{"formula": "transition state of oxygen in-diffusion at the Al–Ru-terminated RuAl(110) surface", "case": "5.3×10¹⁴ O atoms/cm² adlayer (4 per cell), weakest-bound atom, others on the surface, between most stable sites at ≤ 2.15 Å and 2.15–4.3 Å depth", "xc": "rev-vdW-DF2", "perpendicular height of oxygen measured from the outermost atoms of the clean surface [Å]": -2.84, "nearest O–Al separation [Å]": 1.85, "nearest O–Ru separation [Å]": 2.01, "shortest distance from this oxygen atom to another oxygen atom of the layer [Å]": 4.22, "Bader charge of the oxygen atom [e]": -1.49}
{"formula": "alpha-Al₂O₃", "case": "pair made of H in an interstitial position and Zn incorporated on the Al sublattice, charge -1, spin 1/2, about C3 symmetry, nucleus: H with 1 Zn at 1.77 Å and 1 Al at 1.95 Å, part of the defect and with the most spin", "xc": "r2SCAN on HSE06 geometries", "remark": "this charge is never the stable one", "A_iso(¹H) [MHz]": 1375, "¹H dipolar hyperfine coupling T (A∥ = a_iso + 2T) [MHz]": 6.29, "net unpaired spin inside the atomic Voronoi polyhedron [electrons]": 0.622}
{"formula": "amorphous In-Ga mixed oxide with a molar In-to-Ga ratio of 1:5", "case": "O atom (bonded to 3 Ga; 3.23 Å from the defect) at an O vacancy (charge 0; the missing O was bonded to 3 Ga; nearest metals Ga at 1.5 Å, Ga at 1.5 Å, Ga at 3.4 Å, Ga at 3.7 Å and Ga at 3.7 Å)", "xc": "r2SCAN", "remark": "such values missed their lab check; a learned potential made the glass; includes a lasting rearrangement of the glass", "oxygen-17 quadrupolar coupling C_Q [MHz]": 5.80, "EFG tensor asymmetry": 0.10}
{"formula": "monoclinic ZrO₂", "case": "pair made of N incorporated on the O sublattice and La incorporated on the Zr sublattice, charge +1, spin 1/2, on the O site with 3 Zr at a mean 2.09 Å, about C1 symmetry, nucleus: Zr with 7 O at 2.06 to 2.33 Å, 3.22 Å from the atom with the most spin", "xc": "HSE06", "remark": "the isotropic part lacks core polarization", "anisotropic component (A∥ − A_iso)/2 of the ⁹¹Zr hyperfine tensor [MHz]": -1.87}
{"formula": "F⁻-mediated aqueous cleavage, with NH₄⁺, of the Si-Si bond of SiH₂-Si on a cage edge, in a ten-atom silicon cluster model capped with H mimicking a (100) face", "case": "associative reaction path, 1 M etchant as a preformed complex, 3 added explicit waters", "xc": "ωB97M-V/C-PCM//B3LYP-D4", "remark": "this method missed its lab check", "complexation free energy at 25 °C (reactant complex minus separated reactants) [kJ mol⁻¹]": 38.5, "Gibbs energy of activation Δ‡G for TS1 measured from the isolated reactants (formation of the Si-F bond, 25 °C) [kJ mol⁻¹]": 64.7, "ΔG for forming the first intermediate, an adduct, from the separate reactants at 25 °C [kJ mol⁻¹]": 58.8, "G_rel of the second TS (Si–Si bond rupture, 25 °C, zero at the isolated reactants) [kJ mol⁻¹]": 91.9, "G_rel of intermediate 2 after bond scission and attachment of a new group to the center (25 °C, reference: separated reactants) [kJ mol⁻¹]": 72.8, "ΔG‡ of TS3 for Si–O formation with H transfer at 25 °C, measured from the separated reactants [kJ mol⁻¹]": 96.6}
{"formula": "gaseous AlCl3(py)", "case": "name: trichloro(pyridine)aluminium", "xc": "G0W0@ωB97X-D3(BJ)//ωB97X-D3(BJ)", "remark": "not checked against measurements", "negative of the energy of occupied level 8 relative to vacuum, counted from the highest, degenerate levels grouped [eV]": 13.0, "negative of the energy of occupied level 9 relative to vacuum, counted from the highest, degenerate levels grouped [eV]": 14.5, "negative of the energy of occupied level 10 relative to vacuum, counted from the highest, degenerate levels grouped [eV]": 14.5, "negative of the energy of occupied level 11 relative to vacuum, counted from the highest, degenerate levels grouped [eV]": 15.4, "negative of the energy of occupied level 12 relative to vacuum, counted from the highest, degenerate levels grouped [eV]": 16.4, "negative of the energy of occupied level 13 relative to vacuum, counted from the highest, degenerate levels grouped [eV]": 17.5}
{"formula": "amorphous Ga-Zn mixed oxide with a molar Ga-to-Zn ratio of 1:1", "case": "O atom (neighbours Ga at 1.84 Å (which has 4 O), Ga at 1.86 Å (4 O), Zn at 2.02 Å (4 O)), quenched structure 2, no defects, broadening of 1 eV, energy axis shifted so the ZnO peak matches experiment", "xc": "LAK with a full core hole on r2SCAN geometries", "remark": "not checked against measurements; a learned potential made the glass", "O K-edge XAS peak cross-section (1st of 3 peaks) [Mb]": 1.10, "absolute height of the 2nd of 3 peaks in the oxygen K-edge absorption spectrum [Mb]": 1.03, "σ_peak (O K-edge XAS, peak 3 of 3) [Mb]": 0.35}
{"formula": "AlN", "sg": "P6₃mc, #186", "case": "Al vacancy at the perfect screw dislocation in the basal plane, Burgers vector 1/3⟨11-20⟩, line along ⟨11-20⟩, core structure: shuffle set, in the middle of a six-membered ring, one defect per 12.4 Å of line", "xc": "r2SCAN", "remark": "not checked against measurements", "charge transition level ε(+2/+1) at the dislocation core, relative to the bulk VBM [eV]": 0.52, "charge transition level ε(+1/0) at the dislocation core, relative to the bulk VBM [eV]": 0.66, "charge transition level ε(0/-1) at the dislocation core, relative to the bulk VBM [eV]": 1.43, "charge transition level ε(-1/-3) at the dislocation core, relative to the bulk VBM [eV]": 2.58, "bulk defect level (+1/0) above Ev [eV]": 0.35, "bulk defect level (0/-1) above Ev [eV]": 1.50}
{"formula": "bare θ-TaN(0001), ending in Ta", "case": "F atom (in F4Mo; bonded to Mo; one of 2 alike) of reacted MoF6 (split into F4Mo (on Ta) and 2 × F (on Ta)), coverage 1.12 × 10¹⁴ cm⁻²", "xc": "PBEsol ΔSCF on r2SCAN+rVV10 geometries", "remark": "its lab check passed, but had no case like this; the surface is metastable, as it has a lower form; other products may be lower", "F 1s core-level binding energy (CLBE, Fermi-level reference, aligned to one measured peak) [eV]": 684.07}
{"formula": "Y,Nb co-doped antipolar orthorhombic Pbca HfO₂ with 6.25% Y and 6.25% Nb on the cation sites", "case": "polar-phase (001) in-plane lattice, ε∥ = 0%, this phase in its lowest-energy epitaxial orientation, single quasirandom Hf₂₈Y₂Nb₂O₆₄ supercell", "xc": "LDA", "remark": "not checked against measurements", "energy difference from the polar Pca2_1 film, E − E_film(Pca2_1) [meV per formula unit]": -16.2}
{"formula": "bare TiN(111), ending in Ti", "case": "etch step SF6(g) → 6 F (each on 3 Ti) + S (on 3 Ti) (SF6 breaking its S-F bond), 0.93 nm² cell", "xc": "RPBE//r2SCAN+rVV10", "remark": "not checked against measurements; r2SCAN+rVV10's magnetism here may be an artefact", "reaction energy ΔEr from the isolated reactants to the product [eV]": -21.76}
{"formula": "otherwise clean GaN(101̄0) with one Al placed in the nearest top site of like kind that is not bonded to the site", "case": "reaction NH3(g) + CH3* → NH2* + CH4(g) (exchange with a surface group; the molecule's H atom bonds to the surface group's C atom, and the rest of the molecule stays on the surface) at a surface Ga atom, H* on an N next to the site, 1.32 nm² cell", "xc": "HSE06-D3(BJ)//r2SCAN+rVV10", "remark": "not checked against measurements", "pre-reaction adsorption energy, negative when bound [eV]": -2.02, "E(separated products) − E(separated reactants) [eV]": -0.69, "product-complex energy relative to the separated reactants (products adsorbed, not yet desorbed) [eV]": -0.63}
{"formula": "As atom at the Σ3 twist boundary on the (110) plane of bcc Mo", "case": "1 solute atom per 0.84 nm²", "xc": "RPBE", "remark": "the same calculation in r2SCAN missed its lab check", "solute segregation energy to the lowest-energy site from a substitutional site in bulk Mo (negative if bound) [eV]": -0.30}
{"formula": "gas-phase ligand-exchange reaction SiHCl₂CH₃ + Al(CH₃)₃ → SiHCl(CH₃)₂ + Al(CH₃)₂Cl", "xc": "ωB97X-D3(BJ)", "length of the reacting Si–Cl bond in the first reactant [Å]": 2.05, "Mayer bond order of the reacting Si-Cl bond in the first reactant": 1.16, "Hirshfeld charge of Si in the first reactant [e]": 0.36, "length of the reacting Al–C bond in the second reactant [Å]": 1.96, "Mayer's bond order for the reacting aluminum-carbon bond in the second-listed reactant": 1.05, "Hirshfeld charge on Al in the second reactant [e]": 0.59}
{"formula": "clean (111) surface of copper", "case": "band of the antisymmetric deformation of CH3 bonded to N (the higher in wavenumber of 2 such; 2 modes per cell) at the reacting site after the step SiMe3(NMe2) → SiMe3* + NMe2*, A_cell = 0.9 nm²", "xc": "PBEsol", "remark": "not checked against measurements; the product may have lower forms", "absolute IR intensity A per cell (E-field perpendicular to the surface) [km/mol]": 3.2}
{"formula": "AlSb", "sg": "F4̄3m, #216", "case": "(111) cleavage, stepped fracture surface, in-plane cell vectors of 8.73 and 8.73 Å at 60° to each other", "xc": "r2SCAN+rVV10 on r2SCAN geometries", "remark": "not checked against measurements; the clean faces are a reconstruction, which may need heat to form; may depend on the slab's thickness", "work of cleavage into two relaxed surfaces with the energetically most favourable structure found at the r2SCAN level [J/m²]": 1.752}
{"formula": "β-Si₃N₄(0001) with NH₂ and NH coverages of 6.0 and 6.0 nm⁻²", "case": "band of the antisymmetric N-C stretch of CH3 bonded to N (2 modes per cell) at the reacting site after the step N-H* + SiMe2(NMe2)2 → N-SiMe(NMe2)2* + CH4, A_cell = 1.5 nm²", "xc": "rev-vdW-DF2", "remark": "such values missed their lab check in r2SCAN+rVV10; the product may have lower forms", "intensity-weighted average harmonic wavenumber [cm-1]": 1165}
{"formula": "NH adsorbed on Al-terminated D023-ZrAl₃(110)", "xc": "optB88-vdW//rev-vdW-DF2", "remark": "the same calculation in rev-vdW-DF2 missed its lab check", "formation energy w.r.t. NH₃(g) + H₂(g) [eV]": -1.19}
{"formula": "gas-phase dissociative electron attachment e⁻ + MgCp(SMe) → Mg(SMe) + Cp⁻", "xc": "CCSD(T)//ωB97X-D3(BJ)", "remark": "not checked against measurements", "thermochemical reaction threshold ΔE(0 K) [eV]": 1.84}
{"formula": "Y,V co-doped antipolar orthorhombic Pbca HfO₂ with 6.25% Y and 6.25% V on the cation sites", "case": "unstressed, disorder represented by a single Hf₂₈Y₂V₂O₆₄ quasirandom cell", "xc": "PBEsol", "remark": "not checked against measurements", "ΔE vs. Pca2_1 [meV per formula unit]": -4.8}
{"formula": "clean (111) surface of iridium", "case": "band of the symmetric N-C stretch of CH3 bonded to N (4 modes per cell) at the reacting site after the step Ti(NMe2)4 → Ti(NMe2)3* + NMe2*, A_cell = 1.0 nm²", "xc": "PBEsol", "remark": "such values missed their lab check in r2SCAN+rVV10; the product may have lower forms", "intensity-weighted average harmonic wavenumber [cm-1]": 949}
{"formula": "a-In–Ga–Zn–O with cation ratio In:Ga:Zn = 1:4:1", "case": "O atom (neighbours Ga at 1.82 Å (which has 4 O), In at 2.17 Å (6 O), Ga at 2.24 Å (5 O); 3.92 Å from the defect) at an O vacancy (charge +2; the missing O was bonded to 2 Ga and 1 Zn; nearest metals Ga at 2.2 Å, Zn at 2.5 Å, Ga at 2.9 Å, Ga at 3.0 Å and Ga at 3.2 Å), broadening of 1 eV, energy axis shifted so the ZnO peak matches experiment", "xc": "r2SCAN with half a core hole", "remark": "such values missed their lab check; a learned potential made the glass; includes a lasting rearrangement of the glass", "O K-edge absorption onset at a cross section of 0.25 Mb [eV]": 531.36, "O K-edge XAS centroid (528–548 eV) [eV]": 538.63, "O K-edge XANES peak energy (peak 1 of 4) [eV]": 532.5, "energy of the 2nd of 4 maxima in the oxygen K-edge X-ray absorption spectrum [eV]": 534.8, "position of the 3rd of 4 oxygen K-edge X-ray absorption peaks [eV]": 538.4, "O K-edge XAS peak position (4th of 4 peaks) [eV]": 543.0}
{"formula": "gas-phase protolysis TaH2Cp2Cl + HCl → TaHCp2Cl2 + H2", "xc": "PW6B95-D3(BJ)//ωB97X-D3(BJ)", "remark": "the same calculation in ωB97M-V missed its lab check on transition metals' reaction enthalpies", "298 K reaction enthalpy [kJ mol⁻¹]": -83.1}
{"formula": "gaseous MoBr2(CO)", "case": "name: dibromo(carbonyl)molybdenum", "xc": "G0W0@ωB97X-D3(BJ)//ωB97X-D3(BJ)", "remark": "not checked against measurements", "negative of the energy of occupied level 1 relative to vacuum, counted from the highest, degenerate levels grouped [eV]": 8.5, "negative of the energy of occupied level 2 relative to vacuum, counted from the highest, degenerate levels grouped [eV]": 8.7, "negative of the energy of occupied level 3 relative to vacuum, counted from the highest, degenerate levels grouped [eV]": 9.6, "negative of the energy of occupied level 4 relative to vacuum, counted from the highest, degenerate levels grouped [eV]": 10.2, "negative of the energy of occupied level 5 relative to vacuum, counted from the highest, degenerate levels grouped [eV]": 10.6, "negative of the energy of occupied level 6 relative to vacuum, counted from the highest, degenerate levels grouped [eV]": 10.9}